Task: estimate the HSE06 on r²SCAN geometries result for R3m-phase InGaZnO₄ doped on the In site at Nb/(Nb + In) = 25 at.% (3.1×10²¹ Nb atoms/cm³) (crystal with Ga and Zn in separate layers, periodic array of neutral dopants, at the undoped r2SCAN lattice, site symmetry 3m, no spin-orbit coupling) (remark: not checked against measurements; another form is close in energy, and other methods may prefer it; its carriers are neither clearly free nor bound).
Answer: doping-induced valence band edge shift (aligned at the host cores) -0.011 eV, remaining spectral weight at the top of the valence band 98 %, proportion of the VBM wavefunction residing on Nb 0.1 % and exchange splitting of the valence band maximum (minority minus majority spin) 0.008 eV

Task: estimate the HSE06 on r²SCAN geometries result for heavily chlorine-doped β-Ga₂O₃ (C2/m) with dopants occupying 5.56% of the oxygen sites (3.2×10²¹ atoms/cm³) (periodic array of neutral dopants, site beside 3 Ga (1 of them tetrahedral), at the undoped r2SCAN lattice, no spin-orbit coupling) (remark: not checked against measurements).
Answer: doping-induced valence band edge shift (aligned at the host cores) 0.024 eV, remaining spectral weight at the top of the valence band 87 %, proportion of the VBM wavefunction residing on Cl 9.1 %, energy shift of the bottom of the conduction band on doping, with the cores of the host atoms lined up -0.276 eV, conduction-band-edge spectral weight after doping 94 % and Cl character at the bottom of the conduction band 2.1 %

Task: estimate the LAK on r²SCAN geometries result for β-Ga₂O₃ (space group C2/m) doped with 9.5×10²⁰ cm⁻³ Sb substituting for 2.5% of the Ga (dopants: neutral and periodic, site neighbors: 6 O, lattice: undoped r2SCAN, site symmetry: m, SOC: off) (remark: not checked against measurements).
Answer: doping-induced valence band edge shift (aligned at the host cores) -0.017 eV, remaining spectral weight at the top of the valence band 97 % and proportion of the VBM wavefunction residing on Sb 0.1 %

Task: estimate the TASK on r²SCAN geometries result for Ia-3 In₂O₃ containing 1.9×10²¹ Y atoms/cm³ in place of 6.25% of the In atoms (neutral dopants periodically arranged on sites of symmetry 2 with 6-fold oxygen coordination, undoped lattice constants from r2SCAN, SOC omitted) (remark: not checked against measurements; another form is close in energy, and other methods may prefer it).
Answer: doping-induced valence band edge shift (aligned at the host cores) -0.036 eV, remaining spectral weight at the top of the valence band 95 %, proportion of the VBM wavefunction residing on Y 0.3 %, energy shift of the bottom of the conduction band on doping, with the cores of the host atoms lined up 0.209 eV, conduction-band-edge spectral weight after doping 93 % and Y character at the bottom of the conduction band 1.3 %